Simulation summary

Crystal; Symmetry; Theory; Result
AuNiCs2Br6; #139; r²SCAN+U+rVV10; "distance between the nearest nickel and bromine atoms 2.40 angstrom; distance between the nearest gold and bromine atoms 2.57 angstrom; distance between the nearest cesium and bromine atoms 3.72 angstrom"
Ca2MgCu; Cmcm; DFT-r2SCAN; "distance between the nearest magnesium and copper atoms 2.68 angstrom; distance between the nearest calcium and copper atoms 3.05 angstrom"
Ag3Ba; #59; DFT-r2SCAN; "shortest Ag–Ag distance 2.80 angstrom; distance between the nearest barium and silver atoms 3.33 angstrom"
Ca7Y; Fm-3m; DFT-r2SCAN; "shortest Ca–Ca distance 3.89 angstrom; distance between the nearest calcium and yttrium atoms 3.89 angstrom"
RbMgNpTe3; Cmcm; r²SCAN+rVV10; "distance between the nearest magnesium and tellurium atoms 2.75 angstrom; distance between the nearest neptunium and tellurium atoms 3.18 angstrom; distance between the nearest rubidium and tellurium atoms 3.66 angstrom"
Ga4ZnAg5; #12; DFT-r2SCAN; "distance between the nearest zinc and gallium atoms 2.62 angstrom; distance between the nearest silver and gallium atoms 2.64 angstrom"
Y8Si3Te4Se; #166; r²SCAN+rVV10; "distance between the nearest yttrium and silicon atoms 2.85 angstrom; distance between the nearest yttrium and selenium atoms 2.93 angstrom; distance between the nearest yttrium and tellurium atoms 3.08 angstrom"
ZnAuSr2; #38; DFT-r2SCAN; "distance between the nearest gold and zinc atoms 2.68 angstrom; distance between the nearest strontium and zinc atoms 3.27 angstrom; distance between the nearest strontium and gold atoms 3.30 angstrom"
CaPt3Al5; Cmcm; DFT-r2SCAN; "distance between the nearest platinum and aluminum atoms 2.44 angstrom; distance between the nearest calcium and platinum atoms 3.36 angstrom"
RhBi; Pnma; DFT-r2SCAN; distance between the nearest rhodium and bismuth atoms 2.68 angstrom
CrB-type VB; -; DFT-r2SCAN; "shortest B–B distance 1.79 angstrom; distance between the nearest vanadium and boron atoms 2.22 angstrom"
V2NbTe6; #12; r²SCAN+rVV10; "distance between the nearest vanadium and tellurium atoms 2.68 angstrom; distance between the nearest niobium and tellurium atoms 2.79 angstrom"
SnKRbSe2S; #2; r²SCAN+rVV10; "distance between the nearest tin and sulfur atoms 2.35 angstrom; distance between the nearest tin and selenium atoms 2.47 angstrom; distance between the nearest potassium and sulfur atoms 3.15 angstrom; distance between the nearest rubidium and sulfur atoms 3.40 angstrom"
Sn2LiIBr4; #12; r²SCAN+rVV10; "distance between the nearest lithium and bromine atoms 2.71 angstrom; distance between the nearest tin and bromine atoms 2.90 angstrom; distance between the nearest tin and iodine atoms 3.30 angstrom"
InIr2Ti6; #12; DFT-r2SCAN; "distance between the nearest titanium and iridium atoms 2.62 angstrom; distance between the nearest titanium and indium atoms 2.83 angstrom"
Fe4Ge; I4/m; DFT-r2SCAN; "shortest Fe–Fe distance 2.48 angstrom; distance between the nearest iron and germanium atoms 2.55 angstrom"
Y3AsSe2; #71; DFT-r2SCAN; "distance between the nearest yttrium and arsenic atoms 2.83 angstrom; distance between the nearest yttrium and selenium atoms 2.89 angstrom"
Al2Pd3Mg; #123; DFT-r2SCAN; "distance between the nearest palladium and aluminum atoms 2.58 angstrom; distance between the nearest magnesium and palladium atoms 2.81 angstrom"
PmCN2Cl; #11; DFT-r2SCAN; "distance between the nearest carbon and nitrogen atoms 1.21 angstrom; distance between the nearest promethium and nitrogen atoms 2.49 angstrom; distance between the nearest promethium and chlorine atoms 2.95 angstrom"
Pt4La2GeAs3; #115; DFT-r2SCAN; "distance between the nearest platinum and arsenic atoms 2.48 angstrom; distance between the nearest platinum and germanium atoms 2.52 angstrom; distance between the nearest lanthanum and platinum atoms 3.32 angstrom"
Sn2AuNi; #59; DFT-r2SCAN; "distance between the nearest nickel and tin atoms 2.59 angstrom; distance between the nearest nickel and gold atoms 2.71 angstrom"
AlAu2Hf2; #65; DFT-r2SCAN; "distance between the nearest gold and aluminum atoms 2.61 angstrom; distance between the nearest hafnium and gold atoms 2.90 angstrom"
Ag2Y2Ca; #127; DFT-r2SCAN; "distance between the nearest yttrium and silver atoms 3.09 angstrom; distance between the nearest calcium and silver atoms 3.30 angstrom"
ZnAu2Ni; #99; DFT-r2SCAN; "distance between the nearest nickel and zinc atoms 2.46 angstrom; distance between the nearest nickel and gold atoms 2.66 angstrom; distance between the nearest gold and zinc atoms 2.72 angstrom"
Sr5(AsO4)3(O2); P63/m; DFT-r2SCAN; "shortest O–O distance 1.32 angstrom; distance between the nearest arsenic and oxygen atoms 1.69 angstrom; distance between the nearest strontium and oxygen atoms 2.49 angstrom"
MgGa2P2; P63/mmc; DFT-r2SCAN; "distance between the nearest gallium and phosphorus atoms 2.40 angstrom; distance between the nearest magnesium and phosphorus atoms 2.74 angstrom"
Pt6MnMg; #123; DFT-r2SCAN; "distance between the nearest manganese and platinum atoms 2.76 angstrom; shortest Pt–Pt distance 2.76 angstrom; distance between the nearest magnesium and platinum atoms 2.77 angstrom"
TmEr3Na4Se8; #166; r²SCAN+rVV10; "distance between the nearest thulium and selenium atoms 2.82 angstrom; distance between the nearest erbium and selenium atoms 2.83 angstrom; distance between the nearest sodium and selenium atoms 2.98 angstrom"
NbTaNa2Se4; #187; DFT-r2SCAN; "distance between the nearest tantalum and selenium atoms 2.62 angstrom; distance between the nearest niobium and selenium atoms 2.63 angstrom; distance between the nearest sodium and selenium atoms 2.92 angstrom"
AuNi2Zr; #119; DFT-r2SCAN; "distance between the nearest nickel and gold atoms 2.66 angstrom; distance between the nearest zirconium and nickel atoms 2.66 angstrom"
AuPd2; #71; DFT-r2SCAN; "shortest Pd–Pd distance 2.80 angstrom; distance between the nearest palladium and gold atoms 2.81 angstrom"
YRb2CsI6; #146; r²SCAN+rVV10; "distance between the nearest yttrium and iodine atoms 3.04 angstrom; distance between the nearest rubidium and iodine atoms 3.58 angstrom; distance between the nearest cesium and iodine atoms 3.66 angstrom"